Calculations on the reaction N-H* + Ru(EtCp)2 → N-Ru(EtCp)* + EtCpH (Ru(EtCp)2 = bis(ethylcyclopentadienyl)ruthenium) at a full inhibitor layer of benzotriazole (bound by benzotriazole + NH2* → C6H4N3* + NH3; 3.4 per nm²), less one molecule per cell, on amorphous Si$_{3}$N$_{4}$ surface with 4.3 NH$_{2}$ nm⁻² and 4.3 NH nm⁻² (1.16 nm² cell, gas at 10 Pa) with transition-state theory on HSE06-D3(BJ)//r2SCAN+rVV10 (remark: not checked against measurements; its edge-sharing tetrahedra may be unusually reactive; one patch of a glass that a learned potential made; the slab has a lower form; with estimated vibrations) yield a log₁₀ of the net reaction rate per surface site (s⁻¹) at 150 °C, side reactions ignored of -25.3, a log₁₀ of the net reaction rate per surface site (s⁻¹) at 250 °C, side reactions ignored of -20.7 and a log₁₀ of the net reaction rate per surface site (s⁻¹) at 350 °C, side reactions ignored of -17.6. Calculations on the reaction Ru(tmm)(CO)3 → C7H5O3Ru* + H* (by C-H scission; Ru(tmm)(CO)3 = tricarbonyl(trimethylenemethane)ruthenium) at a full inhibitor layer of acetic acid (bound by AcOH → C2H3O* + O* + ½ H2; 3.9 per nm²), less one molecule per cell, on clean Mo(110) (1.54 nm² cell, gas at 10 Pa) with transition-state theory on optB88-vdW//r2SCAN+rVV10 (remark: not checked against measurements; assumes that the H is carried off; no path to this product was searched; with estimated vibrations) yield a log₁₀ of the net reaction rate per surface site (s⁻¹) at 150 °C, side reactions ignored of -5.6, a log₁₀ of the net reaction rate per surface site (s⁻¹) at 250 °C, side reactions ignored of -5.1 and a log₁₀ of the net reaction rate per surface site (s⁻¹) at 350 °C, side reactions ignored of -4.7. Calculations on the reaction O-H* + AlHMe2 → O-AlHMe* + CH4 (AlHMe2 = hydridodimethylaluminium) on methylated amorphous SiO2 (a model of SiOCH), with 2.8 Si-CH3 and 1.4 OH per nm² (1.45 nm² cell, gas at 10 Pa) with transition-state theory on rev-vdW-DF2//r2SCAN+rVV10 (remark: this method missed its lab check on sticking probabilities; one patch of a glass that a learned potential made; the slab may have a lower form; with estimated vibrations) yield a log₁₀ of the net reaction rate per surface site (s⁻¹) at 150 °C, side reactions ignored of 4.4, a log₁₀ of the net reaction rate per surface site (s⁻¹) at 250 °C, side reactions ignored of 3.8, a log₁₀ of the net reaction rate per surface site (s⁻¹) at 350 °C, side reactions ignored of 3.1 and a log₁₀ of the net reaction rate per surface site (s⁻¹) at 450 °C, side reactions ignored of 2.6. With transition-state theory on ωB97M-V//r2SCAN+rVV10, we obtain for the reaction O-H* + HfCl4 → O-HfCl3* + HCl at a full inhibitor layer of trimethoxy(propyl)silane (bound by Si(nPr)(OMe)3 + H* → SiC5H13O2* + CH4O; 2.5 per nm²), less one molecule per cell, on non-crystalline HfO$_{2}$ with 6.7 surface OH groups per square nanometer (1.19 nm² cell, gas at 10 Pa) (remark: not checked against measurements; one patch of a glass that a learned potential made; with estimated vibrations) a log₁₀ of the net reaction rate per surface site (s⁻¹) at 150 °C, side reactions ignored of 3.8, a log₁₀ of the net reaction rate per surface site (s⁻¹) at 250 °C, side reactions ignored of 4.1 and a log₁₀ of the net reaction rate per surface site (s⁻¹) at 350 °C, side reactions ignored of 4.1. With transition-state theory on HSE06-D3(BJ)//r2SCAN+rVV10, we obtain for the reaction Mo(cht)(CO)3 → Mo(cht)(CO)2* + CO (Mo(cht)(CO)3 = tricarbonyl(cycloheptatriene)molybdenum) at a full inhibitor layer of aniline (bound by aniline + OH* → C6H6N* + H2O; 4.5 per nm²), less one molecule per cell, on non-crystalline Al$_{2}$O$_{3}$ with 7.2 surface OH groups per square nanometer (1.11 nm² cell, gas at 10 Pa) (remark: not checked against measurements; from a constrained structure, not a true saddle; one patch of a glass that a learned potential made; the final products' energy is unknown; the slab has a lower form; with estimated vibrations) a log₁₀ of the net reaction rate per surface site (s⁻¹) at 150 °C, side reactions ignored of -52.0, a log₁₀ of the net reaction rate per surface site (s⁻¹) at 250 °C, side reactions ignored of -42.5 and a log₁₀ of the net reaction rate per surface site (s⁻¹) at 350 °C, side reactions ignored of -36.0. Calculations on the reaction [C4H7O]* + Mo(PhEt)2 → [C4H7O]Mo(PhEt)* + PhEt (Mo(PhEt)2 = bis(ethylbenzene)molybdenum) at a full inhibitor layer of butanal (bound by butanal → C4H7O* + ½ H2; 5.6 per nm²), less one molecule per cell, on clean TiN(100) (1.78 nm² cell, gas at 10 Pa) with transition-state theory on optB88-vdW//r2SCAN+rVV10 (remark: not checked against measurements; from a constrained structure, not a true saddle; the true top may be higher; with estimated vibrations) yield a log₁₀ of the net reaction rate per surface site (s⁻¹) at 150 °C, side reactions ignored of -11.9, a log₁₀ of the net reaction rate per surface site (s⁻¹) at 250 °C, side reactions ignored of -9.4 and a log₁₀ of the net reaction rate per surface site (s⁻¹) at 350 °C, side reactions ignored of -7.7. Calculations on the reaction C4H10N* → C4H9N + H* at a full inhibitor layer of butylamine (bound by BuNH2 → C4H10N* + ½ H2; 6.1 per nm²) on clean W(110) (1.48 nm² cell) with transition-state theory on rev-vdW-DF2//r2SCAN+rVV10 (remark: r2SCAN+rVV10 missed its lab check on layers' densities and losses; the loss may only thin the layer) yield a log₁₀ of the net reaction rate per surface site (s⁻¹) at 150 °C, side reactions ignored of 3.0, a log₁₀ of the net reaction rate per surface site (s⁻¹) at 250 °C, side reactions ignored of 5.0, a log₁₀ of the net reaction rate per surface site (s⁻¹) at 350 °C, side reactions ignored of 6.3 and a log₁₀ of the net reaction rate per surface site (s⁻¹) at 450 °C, side reactions ignored of 7.3. Calculations on the reaction O-[C3H9Si]* + HfCl4 → O-HfCl3* + [C3H9Si]Cl at a full inhibitor layer of (dimethylamino)trimethylsilane (bound by SiMe3(NMe2) + H* → SiC3H9* + C2H7N; 3.4 per nm²), less one molecule per cell, on non-crystalline InGaZnO$_{4}$ with 6.9 surface OH groups per square nanometer (1.16 nm² cell, gas at 10 Pa) with transition-state theory on optB88-vdW//r2SCAN+rVV10 (remark: not checked against measurements; includes a rearrangement of the surface; one patch of a glass that a learned potential made; the slab has a lower form; with estimated vibrations) yield a log₁₀ of the net reaction rate per surface site (s⁻¹) at 150 °C, side reactions ignored of -8.0, a log₁₀ of the net reaction rate per surface site (s⁻¹) at 250 °C, side reactions ignored of -6.7 and a log₁₀ of the net reaction rate per surface site (s⁻¹) at 350 °C, side reactions ignored of -5.7. With transition-state theory on r2SCAN+rVV10, we obtain for the reaction C4H9S* → C4H8 + S* + H* at a full inhibitor layer of butanethiol (bound by BuSH + OH* → C4H9S* + H2O; 4.1 per nm²) on amorphous WO$_{3}$ with an OH density of 4.1 nm⁻², as a model of native W oxide (1.46 nm² cell) (remark: this method missed its lab check on layers' densities and losses; one patch of a glass that a learned potential made; the loss may only thin the layer) a log₁₀ of the net reaction rate per surface site (s⁻¹) at 150 °C, side reactions ignored of -7.0, a log₁₀ of the net reaction rate per surface site (s⁻¹) at 250 °C, side reactions ignored of -3.2, a log₁₀ of the net reaction rate per surface site (s⁻¹) at 350 °C, side reactions ignored of -0.7 and a log₁₀ of the net reaction rate per surface site (s⁻¹) at 450 °C, side reactions ignored of 1.2. Calculations on the reaction BuSH → C4H9S* + H* (by C-H scission; BuSH = butanethiol) on clean Pt(111) (1.07 nm² cell, gas at 10 Pa) with transition-state theory on optB88-vdW//r2SCAN+rVV10 (remark: r2SCAN+rVV10 missed its lab check on sticking probabilities; assumes that the H is carried off; its electronic state is in doubt; with estimated vibrations) yield a log₁₀ of the net reaction rate per surface site (s⁻¹) at 150 °C, side reactions ignored of 1.5, a log₁₀ of the net reaction rate per surface site (s⁻¹) at 250 °C, side reactions ignored of 3.5, a log₁₀ of the net reaction rate per surface site (s⁻¹) at 350 °C, side reactions ignored of 4.2 and a log₁₀ of the net reaction rate per surface site (s⁻¹) at 450 °C, side reactions ignored of 3.9. With transition-state theory on r2SCAN+rVV10, we obtain for the reaction [C6H15O3Si]* + HfCl4 → Cl* + [C6H15O3Si]HfCl3* at a full inhibitor layer of trimethoxy(propyl)silane (bound by Si(nPr)(OMe)3 → SiC6H15O3* + ½ H2; 1.9 per nm²) on clean Ru(0001) (1.57 nm² cell, gas at 10 Pa) (remark: not checked against measurements; from a constrained structure, not a true saddle; other bonds change too; the product can fall back, so it assumes a further step that takes 1 s; with estimated vibrations) a log₁₀ of the net reaction rate per surface site (s⁻¹) at 150 °C, side reactions ignored of 0.3, a log₁₀ of the net reaction rate per surface site (s⁻¹) at 250 °C, side reactions ignored of -2.3 and a log₁₀ of the net reaction rate per surface site (s⁻¹) at 350 °C, side reactions ignored of -4.0. With transition-state theory on rev-vdW-DF2//r2SCAN+rVV10, we obtain for the reaction [C2H3O2]* + Ru(EtCp)2 → EtCp* + [C2H3O2]Ru(EtCp)* (Ru(EtCp)2 = bis(ethylcyclopentadienyl)ruthenium) at a full inhibitor layer of acetic acid (bound by AcOH + OH* → C2H3O2* + H2O; 5.6 per nm²) on Cu$_{2}$O(100) with a bridging OH density of 5.6 nm⁻², as a model of the native oxide on Cu (1.43 nm² cell, gas at 10 Pa) (remark: not checked against measurements; a higher saddle may lie on the way; a surface atom is drawn up, over an unknown barrier; no saddle was found; the product can fall back, so it assumes a further step that takes 1 s; the products lie above the transition state; with estimated vibrations) a log₁₀ of the net reaction rate per surface site (s⁻¹) at 150 °C, side reactions ignored of -59.1, a log₁₀ of the net reaction rate per surface site (s⁻¹) at 250 °C, side reactions ignored of -50.5 and a log₁₀ of the net reaction rate per surface site (s⁻¹) at 350 °C, side reactions ignored of -44.5. With transition-state theory on r2SCAN+rVV10, we obtain for the reaction Hf(OtBu)4 → C16H35HfO4* + H* (by C-H scission; Hf(OtBu)4 = tetrakis(tert-butoxo)hafnium) at a full inhibitor layer of ethanol (bound by EtOH → C2H5O* + ½ H2; 4.7 per nm²), less one molecule per cell, on clean Cu(111) (1.48 nm² cell, gas at 10 Pa) (remark: not checked against measurements; assumes that the H is carried off; the inhibitors move aside, over an unknown barrier; with estimated vibrations) a log₁₀ of the net reaction rate per surface site (s⁻¹) at 150 °C, side reactions ignored of -11.4, a log₁₀ of the net reaction rate per surface site (s⁻¹) at 250 °C, side reactions ignored of -10.3 and a log₁₀ of the net reaction rate per surface site (s⁻¹) at 350 °C, side reactions ignored of -9.5. With transition-state theory on ωB97M-V//r2SCAN+rVV10, we obtain for the reaction MoO2(acac)2 → MoO2(acac)* + acac* (MoO2(acac)2 = bis(acetylacetonato)dioxomolybdenum) on non-crystalline TiO$_{2}$ with 4.1 surface OH groups per square nanometer (1.46 nm² cell, gas at 10 Pa) (remark: r2SCAN+rVV10 missed its lab check on sticking probabilities; a higher saddle may lie on the way; a lower, reacted state exists; an unconfirmed saddle; an upper limit; crowded by its periodic images; one patch of a glass that a learned potential made; the product can fall back, so it assumes a further step that takes 1 s) a log₁₀ of the net reaction rate per surface site (s⁻¹) at 150 °C, side reactions ignored of 3.4, a log₁₀ of the net reaction rate per surface site (s⁻¹) at 250 °C, side reactions ignored of 1.7, a log₁₀ of the net reaction rate per surface site (s⁻¹) at 350 °C, side reactions ignored of -1.4 and a log₁₀ of the net reaction rate per surface site (s⁻¹) at 450 °C, side reactions ignored of -3.6. With transition-state theory on optB88-vdW//r2SCAN+rVV10, we obtain for the reaction OH* + H2 → H* + H2O on OH-terminated disordered RuO$_{2}$ layer on Ru(0001) at 3.8 OH/nm², modelling native ruthenium oxide (1.57 nm² cell, gas at 10 Pa) (remark: r2SCAN+rVV10 missed its lab check on barriers; its electronic state is in doubt; one patch of a glass that a learned potential made) a log₁₀ of the net reaction rate per surface site (s⁻¹) at 150 °C, side reactions ignored of -4.0, a log₁₀ of the net reaction rate per surface site (s⁻¹) at 250 °C, side reactions ignored of -2.8, a log₁₀ of the net reaction rate per surface site (s⁻¹) at 350 °C, side reactions ignored of -2.0 and a log₁₀ of the net reaction rate per surface site (s⁻¹) at 450 °C, side reactions ignored of -1.4. With transition-state theory on rev-vdW-DF2//r2SCAN+rVV10, we obtain for the reaction Mo(CO)5* + H2 → Mo(CO)4(H2)* + CO on amorphous MoO3 with 4.1 OH per nm² (a model of molybdenum's native oxide), carrying the product of Mo(CO)6 → Mo(CO)5* + CO (1.46 nm² cell, gas at 10 Pa) (remark: not checked against measurements; from a constrained structure, not a true saddle; its electronic state is in doubt; one patch of a glass that a learned potential made; the precursor's own reaction is doubtful; with estimated vibrations) a log₁₀ of the net reaction rate per surface site (s⁻¹) at 150 °C, side reactions ignored of -12.9, a log₁₀ of the net reaction rate per surface site (s⁻¹) at 250 °C, side reactions ignored of -9.7, a log₁₀ of the net reaction rate per surface site (s⁻¹) at 350 °C, side reactions ignored of -7.5 and a log₁₀ of the net reaction rate per surface site (s⁻¹) at 450 °C, side reactions ignored of -5.9. Calculations on the reaction PCl3 → PCl2* + Cl* on bare Ge(100) in the p(2×2) buckled-dimer reconstruction (1.28 nm² cell, gas at 10 Pa) with transition-state theory on optB88-vdW//r2SCAN+rVV10 (remark: r2SCAN+rVV10 missed its lab check on sticking probabilities; a by-product's leaving isn't counted; a lower path may exist; the product can fall back, so it assumes a further step that takes 1 s) yield a log₁₀ of the net reaction rate per surface site (s⁻¹) at 150 °C, side reactions ignored of 4.3, a log₁₀ of the net reaction rate per surface site (s⁻¹) at 250 °C, side reactions ignored of 4.3, a log₁₀ of the net reaction rate per surface site (s⁻¹) at 350 °C, side reactions ignored of 3.7 and a log₁₀ of the net reaction rate per surface site (s⁻¹) at 450 °C, side reactions ignored of 1.8. Calculations on the reaction OH* + EtOH → OEt* + H2O (EtOH = ethanol) on non-crystalline Ta$_{2}$O$_{5}$ with 4.7 surface OH groups per square nanometer (1.27 nm² cell, gas at 10 Pa) with transition-state theory on rev-vdW-DF2//r2SCAN+rVV10 (remark: this method missed its lab check on sticking probabilities; one patch of a glass that a learned potential made; the slab has a lower form) yield a log₁₀ of the net reaction rate per surface site (s⁻¹) at 150 °C, side reactions ignored of 4.2, a log₁₀ of the net reaction rate per surface site (s⁻¹) at 250 °C, side reactions ignored of 3.5, a log₁₀ of the net reaction rate per surface site (s⁻¹) at 350 °C, side reactions ignored of 3.0 and a log₁₀ of the net reaction rate per surface site (s⁻¹) at 450 °C, side reactions ignored of 2.6. With transition-state theory on HSE06-D3(BJ)//r2SCAN+rVV10, we obtain for the reaction O-H* + Ru(EtCp)2 → O-Ru(EtCp)* + EtCpH (Ru(EtCp)2 = bis(ethylcyclopentadienyl)ruthenium) at a full inhibitor layer of trimethoxy(propyl)silane (bound by Si(nPr)(OMe)3 + H* → SiC5H13O2* + CH4O; 2.3 per nm²), less one molecule per cell, on hydroxylated m-ZrO$_{2}$(-111) slab carrying 4.5 bridging OH per nm² (1.33 nm² cell, gas at 10 Pa) (remark: not checked against measurements; with estimated vibrations) a log₁₀ of the net reaction rate per surface site (s⁻¹) at 150 °C, side reactions ignored of -23.9, a log₁₀ of the net reaction rate per surface site (s⁻¹) at 250 °C, side reactions ignored of -18.9 and a log₁₀ of the net reaction rate per surface site (s⁻¹) at 350 °C, side reactions ignored of -16.1.